Calculated properties

Crystal, Symmetry, Case, Functional, Workfunction [eV]
Ta8MoGa2Sn (116), "P42/mmc, tetragonal", -, DFT-r2SCAN, 4.0
L12 titanium trialuminide (221), "Pm-3m, cubic", -, DFT-r2SCAN, 4.2
Dy5Ga2Sn9 (105), "Immm, orthorhombic", -, DFT-r2SCAN, 4.1
NbMoSi4P8, Pm, (001) surface, r2SCAN+D4, 5.6
HgGeTe, P3m1, (11-20) surface, r2SCAN+rVV10, 4.5
TlS (thallium monosulfide), "Fm-3m, cubic", (100) face, DFT-r2SCAN, 4.8
As5Te4 (01-13), "P-3m1, trigonal", -, r2SCAN+rVV10, 4.5
Li2Ti3Sb3 (10-10), "P63/mcm, hexagonal", -, DFT-r2SCAN, 4.5
IrAlSi, Aea2, (100) surface, DFT-r2SCAN, 4.6
InTe3 (411), "Im-3m, cubic", -, r2SCAN+rVV10, 4.9
Ti2Be2C3, R-3m, (0001) surface, DFT-r2SCAN, 3.9
FeNi2Pt, P42/mmc, (112) surface, DFT-r2SCAN, 5.0
AgSn3 (011), "Pmmm, orthorhombic", -, DFT-r2SCAN, 4.3
MnFe (310), "Pm-3m, cubic", -, DFT-r2SCAN, 3.9
Li4ZnGa2, R-3m, (10-11) surface, DFT-r2SCAN, 2.8
ErWB4, Cmmm, (221) surface, DFT-r2SCAN, 4.2
AcIn3 (111), "Pm-3m, cubic", -, DFT-PBEsol, 3.4
Na2BaO (113), "P4/nmm, tetragonal", -, DFT-r2SCAN, 2.3
Nb4WSi3 (211), "I4/mcm, tetragonal", -, DFT-r2SCAN, 4.3
Sc2B2Se (0001), "P-6m2, hexagonal", -, DFT-r2SCAN, 5.3
Pt3Si2 (10-1), "P21/m, monoclinic", -, DFT-r2SCAN, 5.0
α-Zr5Si4 (302), -, -, DFT-r2SCAN, 3.9
WCrSi4, P6422, "(11-22) surface, no spin", DFT-r2SCAN, 4.5
YTaB4, Pbam, (110) surface, DFT-r2SCAN, 3.9
CuPS (100), "Pnma, orthorhombic", -, r2SCAN+rVV10, 4.4
Ta8MoGa2Ge (191), "Cccm, orthorhombic", -, DFT-r2SCAN, 4.0
PdPtHg2, I4/mmm, (213) surface, DFT-r2SCAN, 4.7
Ba2TiNbO6 (110), "Fm-3m, cubic", -, DFT-r2SCAN, 3.1
BaPd4Sb4 (130), "I4/m, tetragonal", -, DFT-r2SCAN, 4.0
Ta2W3Si10 (113), "C2/m, monoclinic", -, DFT-r2SCAN, 4.4
TiTaB2 (210), "P21/m, monoclinic", -, DFT-r2SCAN, 4.4
USi3, Pm-3m, (110) surface, DFT-r2SCAN, 4.1